r2SCAN meta-GGA run on Ag1 Sc2 Tc1 [Fm-3m] finished: net magnetization = 0.0 μB per atom
r2SCAN meta-GGA run on O4 Tl2 W1 [Pnma] finished: net magnetization = 0.0 μB per atom
r2SCAN meta-GGA run on As1 Li1 O7 P2 [C2] finished: net magnetization = 0.0 μB per atom
r2SCAN meta-GGA run on La2 Li1 O6 V1 [P2_1/c] finished: net magnetization = 0.0 μB per atom
optB86b-vdW run on In2 Se1 [P-3m1] finished: net magnetization = 0.0 μB per atom
r2SCAN meta-GGA run on Er1 Pt9 Ti2 [P4/mmm] (remark: 4f moments left out) finished: net magnetization = 0.0 μB per atom
r2SCAN meta-GGA run on BaSrAu3 [Cmcm] finished: net magnetization = 0.0 μB per atom
r2SCAN meta-GGA run on Nb5 Si1 Zn2 [I4/mcm] finished: net magnetization = 0.0 μB per atom
r2SCAN+rVV10 run on NaSc(SeO3)2 [P-3] finished: net magnetization = 0.0 μB per atom
r2SCAN+rVV10 run on Ag4 Bi1 Li8 Sb3 [P-43m] finished: net magnetization = 0.0 μB per atom
r2SCAN meta-GGA run on Al2 Mg1 O6 Si1 [R3] finished: net magnetization = 0.0 μB per atom
r2SCAN meta-GGA run on Si16C15N [I-43m] finished: net magnetization = 0.0 μB per atom